{"compound": "gaseous Si(NH2)3", "system": "name: triamidosilicon", "method": "ωB97M-V//ωB97X-D3(BJ)", "change in the cation's energy on relaxing from the neutral's geometry [eV]": -1.51, "change in the anion's energy on relaxing from the neutral's geometry [eV]": -0.59}
{"compound": "gaseous WSF3", "system": "name: trifluorosulfidotungsten", "method": "ωB97M-V//ωB97X-D3(BJ)", "change in the cation's energy on relaxing from the neutral's geometry [eV]": -0.91}
{"compound": "gaseous GeEt", "system": "name: ethylgermanium", "method": "ωB97M-V//ωB97X-D3(BJ)", "change in the cation's energy on relaxing from the neutral's geometry [eV]": -0.14, "change in the anion's energy on relaxing from the neutral's geometry [eV]": -0.05}
{"compound": "gaseous Sb(SiH3)", "system": "name: (silyl)antimony", "method": "ωB97M-V//ωB97X-D3(BJ)", "change in the cation's energy on relaxing from the neutral's geometry [eV]": -0.13, "change in the anion's energy on relaxing from the neutral's geometry [eV]": -0.09}
{"compound": "gaseous B(CO)", "system": "name: carbonylboron", "method": "ωB97M-V//ωB97X-D3(BJ)", "change in the cation's energy on relaxing from the neutral's geometry [eV]": -1.35, "change in the anion's energy on relaxing from the neutral's geometry [eV]": -0.09}
{"compound": "gaseous Rh(EtCp)(CO)", "system": "name: carbonyl(ethylcyclopentadienyl)rhodium", "method": "ωB97M-V//ωB97X-D3(BJ)", "remark": "a ground state's spin is unsure", "change in the cation's energy on relaxing from the neutral's geometry [eV]": -0.27, "change in the anion's energy on relaxing from the neutral's geometry [eV]": -0.33}
{"compound": "gaseous CHF2Cl", "system": "name: chlorodifluoromethane", "method": "ωB97M-V//ωB97X-D3(BJ)", "change in the cation's energy on relaxing from the neutral's geometry [eV]": -0.56}
{"compound": "gaseous H2O2", "system": "name: hydrogen peroxide", "method": "ωB97M-V//ωB97X-D3(BJ)", "change in the cation's energy on relaxing from the neutral's geometry [eV]": -1.12}